First-principles data

vacuum-separated HfO2 (-101) slab containing 8 cation layers and constructed from the monoclinic structure (space group P21/c), each face with 3 extra O in peroxide form per 35 Å² surface cell by r2SCAN+rVV10 (remark: not checked against measurements) => surface energy (mean of both faces, relative to the crystal and free O2 at 0 K) 2.41 J/m2, energy relative to the bulk monoclinic (P21/c) phase and free O2 at 0 K 652.3 meV per cation, energy change from the bare film (per O added as a peroxide, taking up O2, negative if favorable) 0.404 eV, magnitude of the difference between its faces' vacuum levels 0.00 eV, change in ionisation energy from the bare film (from the bulk band edge, mean of both faces) 1.41 eV
polar o-phase (Pca21) Hf0.5Zr0.5O2 (010) film with 6 layers of metal ions and vacuum on both sides, pristine surfaces, applied biaxial strain +3%, c-axis polarization, Hf and Zr occupying alternate cation planes by LDA on r2SCAN+rVV10 geometries (remark: not checked against measurements) => surface energy (mean of both faces, relative to the equally strained crystal) 1.84 J/m2, energy relative to the bulk monoclinic (P21/c) phase without strain 695.5 meV per cation, energy of the equally strained crystal that it was cut from relative to the bulk monoclinic (P21/c) phase without strain 155.4 meV per cation, magnitude of the difference between its faces' vacuum levels 0.00 eV
freestanding (100)-oriented antipolar Pbca ZrO2 thin film with a thickness of 6 cation layers, indices based on a 10.1 × 5.3 × 5.1 Å unit cell, -3% in-plane biaxial strain, no adsorbates by one-shot HSE06 on r2SCAN+rVV10 orbitals and geometries (remark: not checked against measurements) => surface energy (mean of both faces, relative to the equally strained crystal) 1.78 J/m2, energy relative to the bulk monoclinic (P21/c) phase without strain 595.4 meV per cation, energy of the equally strained crystal that it was cut from relative to the bulk monoclinic (P21/c) phase without strain 128.6 meV per cation